Computed values

Crystal, Case, Theory, Remark, Zn 2p binding energy relative to the average for zinc in the defect-free film [eV]
melt-quenched amorphous InGaZnO4 (quench rate 3 K/ps), "Zn atom (neighbours O at 1.93, 1.99 and 2.00 Å; H at 1.66 Å; nearest metal Zn at 2.58 Å; 1.66 Å from the defect) at an O vacancy holding one H (charge -1; as H on metal; the missing O was bonded to 1 In, 1 Ga and 1 Zn; nearest metals In at 1.7 Å, Ga at 1.8 Å, Zn at 2.1 Å, Zn at 2.8 Å and Ga at 3.1 Å)", LAK ΔSCF on r2SCAN geometries, "not checked against measurements; a learned potential made the glass; metals trap two of the electrons, and in HSE06 such forms are almost never as stable as charge +1; without the cell's charged background, about 0.2 eV higher per unit of positive charge", -0.01